Calculated properties

Compound, Space group, Case, Theory, Result, measured
Pd3Y2Ge4, "Cmcm, #63", NM calculation, DFT (r2SCAN), density 7.71 g/cm³; cohesive energy 4.79 eV/atom; states at Fermi level 0.393 per eV per atom, -
CdMg2Sr, "Cmcm, #63", -, DFT (r2SCAN), density 3.59 g/cm³; energy above competing phases 8 meV/atom; cohesive energy 1.76 eV/atom; states at Fermi level 0.56 per eV per atom, -
BiHoCa2O6, "R3, #146", -, DFT (r2SCAN), density 6.45 g/cm³, -
BeTiC, "P-6m2, #187", -, DFT (r2SCAN), density 4.42 g/cm³; energy above competing phases 6 meV/atom; cohesive energy 6.04 eV/atom; states at Fermi level 0.07 per eV per atom, -
Au4Mg2Ca, "I4/mmm, #139", -, DFT (r2SCAN), density 10.62 g/cm³; energy above competing phases 5 meV/atom; cohesive energy 3.41 eV/atom; states at Fermi level 0.27 per eV per atom, -
Ru2SrP2, "I4/mmm, #139", -, r2SCAN+rVV10, density 6.44 g/cm³; energy above competing phases -204 meV/atom; cohesive energy 5.52 eV/atom; states at Fermi level 0.31 per eV per atom, -
OsSbTe, "P21/c, #14", -, r2SCAN+rVV10, density 10.94 g/cm³; energy above competing phases -31 meV/atom; cohesive energy 4.77 eV/atom, "density = 10.96 g/cm³ (arsenopyrite type, 298 K, X-ray density)"
K5Te3, "I4/m, #87", -, r2SCAN+rVV10, density 3.25 g/cm³; energy above competing phases -20 meV/atom; cohesive energy 2.69 eV/atom, -
defect chalcopyrite cadmium thioaluminate, -, -, DFT (r2SCAN), density 3.07 g/cm³; energy above competing phases -42 meV/atom; cohesive energy 4.03 eV/atom, "density = 3.062 g/cm³ (tetragonal, calculated from X-ray cell)"
Cs2Mo2O7, Cmce, -, DFT (r2SCAN), density 4.19 g/cm³; cohesive energy 5.17 eV/atom, -
bismuth manganite, "R3c, #161", -, r2SCAN+rVV10, density 8.57 g/cm³; cohesive energy 4.66 eV/atom; states at Fermi level 0.13 per eV per atom, BiMnO3 (perovskite): density = 8.43 g/cm³ (from unit-cell volume)
Be2MgCl6, "C2/c, #15", -, DFT (r2SCAN), density 2.26 g/cm³; energy above competing phases 47 meV/atom; cohesive energy 3.67 eV/atom, -